| crystal | symmetry | method | result |
|---|---|---|---|
| Mg2CrNb2O8 | C2/c | r²SCAN+U | effective electron mass in the b direction 4.9 mₑ; electron mass 28° off the c-axis 5.7 mₑ; electron m* at 14° relative to [101] 11 mₑ |
| V4CrAl | C2/m | r2SCAN | net magnetic moment μ 0.0 μB per atom |
| C6H12N2O8S3Zn | P21 | r²SCAN+rVV10 | Pugh ratio (K/G) 1.96; longitudinal elastic wave velocity (vl) 4.26 km s⁻¹; transverse elastic wave velocity vt 2.35 km s⁻¹; vm 2.62 km s⁻¹; TD 365 K; κ_min 1.1 W/(m·K) |
| YMn2Al2C | P4/mmm | r2SCAN | absorption cross section per unit volume of a small sphere in water from 400 to 700 nm 16 μm²/μm³; absorption cross section per unit volume of a small sphere in water from 700 to 1350 nm 5.5 μm²/μm³ |
| HfTi3Bi | C2/m | r2SCAN | ⟨V_Bader⟩(Hf) 21.8 Å^3; ⟨V_Bader⟩(Ti) 16.0 Å^3; ⟨V_Bader⟩(Bi) 31.4 Å^3 |
| Y3Mg2Ru | Cmmm | r2SCAN | plasma frequency ωp 2.57 eV; √⟨v_F²⟩ 3.65 ×10⁵ m/s; interconnect figure of merit ρλ 29.5 ×10⁻¹⁶ Ω m²; lowest Drude plasma frequency 2.35 eV; highest plasma frequency ωp in any direction 2.79 eV; figure of merit ρλ along the optimal transport axis 24.3 ×10⁻¹⁶ Ω m² |
| Sr2CaAsCl3 | P4/mmm | r²SCAN+rVV10 | enthalpy of formation -2.4 eV atom⁻¹ |
| K3CaPu2O6 | C2/m | r²SCAN+U | ⟨V_Bader⟩(K) 19.0 Å^3; ⟨V_Bader⟩(Ca) 12.2 Å^3; ⟨V_Bader⟩(Pu) 17.6 Å^3; ⟨V_Bader⟩(O) 16.1 Å^3 |